Computed values

1. Th3P4-type Pa3As4, antimony atom occupying an arsenic lattice site, 1 in 16: r2SCAN substitutional energy 1.26 eV
2. NbSiSb (P4/nmm, No. 129), bismuth atom occupying an antimony lattice site, 1 in 8: r2SCAN+rVV10 (remark: doubtful: it includes the strain energy of another functional's geometry) substitutional energy 0.80 eV